DFT results

crystal	symmetry	case	method	remark	result
orthorhombic SiSSe	No. 46	-	PBEsol+D3	-	direction-averaged hole mass mh (harmonic mean) 1.270 m0
Cd2GeSiN4	I-42m	+3% biaxial strain in the (001) plane	mBJ	-	direction-averaged hole mass mh (harmonic mean) 2.109 m0
orthorhombic ThSeF2	No. 59	fixed ThSF2 cell	mTASK	-	direction-averaged hole mass mh (harmonic mean) 0.502 m0
orthorhombic AlBN2	No. 25	2 GPa	revTPSS	-	direction-averaged hole mass mh (harmonic mean) 1.282 m0
monoclinic C7H5As	No. 7	-	TASK	doubtful	direction-averaged hole mass mh (harmonic mean) 2.753 m0
C18H14O2S2	P-1	-	r2SCAN+D3(BJ)	doubtful	direction-averaged hole mass mh (harmonic mean) 1.545 m0
trigonal SrGeV2O8	No. 147	-	r2SCAN	doubtful	direction-averaged hole mass mh (harmonic mean) 2.705 m0
trigonal Ti2N2O	No. 164	-	PBEsol	doubtful: the gap is so narrow that the bands may be inverted	direction-averaged hole mass mh (harmonic mean) 0.229 m0
monoclinic C14H8S6	No. 14	3 GPa	r2SCAN+D4	-	direction-averaged hole mass mh (harmonic mean) 1.758 m0
monoclinic C6H4Br2O2S	No. 7	-	r2SCAN+rVV10	doubtful	direction-averaged hole mass mh (harmonic mean) 4.919 m0
C6H16O14	P-1	-0.5% biaxial strain in the (001) plane	rVV10	-	direction-averaged hole mass mh (harmonic mean) 1.848 m0
monoclinic C6H9N3S2	No. 4	0.5 GPa	rVV10	-	direction-averaged hole mass mh (harmonic mean) 4.547 m0
RbGaTe2	Ama2	-	PBEsol	-	direction-averaged hole mass mh (harmonic mean) 0.618 m0
Ge3S4Se2	-	free-standing 2D crystal	r2SCAN	doubtful: the gap is so narrow that the bands may be inverted	direction-averaged hole mass mh (harmonic mean) 0.326 m0
monoclinic Ge4SSe2Te	No. 6	+3% shear deformation between [010] and [100]	rev-vdW-DF2	-	direction-averaged hole mass mh (harmonic mean) 0.310 m0; E(ε) − E(0) 2.793 meV per atom; τ 1.228 GPa
BrI	Cmcm	-3% biaxial strain in the (001) plane, other dimensions held	HSE06+D3	doubtful	direction-averaged hole mass mh (harmonic mean) 1.365 m0
trigonal MgZn2SeTe2	No. 156	-	mBJ	-	direction-averaged hole mass mh (harmonic mean) 0.428 m0
tetragonal AgScF4	No. 123	-	vdW-DF-C09	doubtful	direction-averaged hole mass mh (harmonic mean) 4.103 m0
Ca3Al3Ge2NbO14	P321	-	r2SCAN	doubtful	direction-averaged hole mass mh (harmonic mean) 2.531 m0
orthorhombic Nb2MoO8	No. 35	(001) in-plane biaxial strain of +3%, no out-of-plane cell relaxation	PBEsol	-	direction-averaged hole mass mh (harmonic mean) 2.524 m0; half-trace of the in-plane stress tensor (compression negative) 13.59 GPa
anticotunnite lithia	-	-1.5% (100) biaxial strain	r2SCAN	doubtful	direction-averaged hole mass mh (harmonic mean) 1.529 m0
SrLaAgSe3	C2/m	-	PBEsol	-	direction-averaged hole mass mh (harmonic mean) 0.325 m0
monoclinic Sc5GaN6	No. 12	+2% (001) biaxial strain	MS1	-	direction-averaged hole mass mh (harmonic mean) 0.429 m0
rhombohedral gallium(II) sulfide	No. 166	+2.4% axial strain along [11-20] at fixed cross-section	TASK	-	direction-averaged hole mass mh (harmonic mean) 0.662 m0
orthorhombic Li2HgSiS2Se2	No. 40	-	PBEsol	-	direction-averaged hole mass mh (harmonic mean) 0.462 m0; ΔE relative to the Fmm2 configuration 9.747 meV per atom
HfTi2S6	C2/m	-	GLLB-SC	-	direction-averaged hole mass mh (harmonic mean) 0.324 m0
orthorhombic KCuS	No. 63	-	r2SCAN	-	direction-averaged hole mass mh (harmonic mean) 0.326 m0
tetragonal Pb5S2SeTe2	No. 107	+3% (110) biaxial strain	r2SCAN	doubtful	direction-averaged hole mass mh (harmonic mean) 0.405 m0
trigonal Mg4Zn2Se5Te	No. 156	-	r2SCAN	-	direction-averaged hole mass mh (harmonic mean) 0.514 m0
tetragonal antimony oxybromide	No. 129	+1.5% (001) biaxial strain	vdW-DF-cx	doubtful: it relaxed to a cell whose proportions differ from the given one's by over 8%	direction-averaged hole mass mh (harmonic mean) 0.763 m0; E(ε) − E(0) 4.085 meV per atom; half-trace of the in-plane stress tensor (compression negative) 2.161 GPa
AgBC4N4	P-43m	-	r2SCAN	doubtful	direction-averaged hole mass mh (harmonic mean) 4.631 m0
Ba3SrGe2O6	P-3m1	+2% biaxial strain in the (10-10) plane, other dimensions held	r2SCAN	-	direction-averaged hole mass mh (harmonic mean) 1.027 m0; E(ε) − E(0) 6.820 meV per atom; half-trace of the in-plane stress tensor (compression negative) 2.763 GPa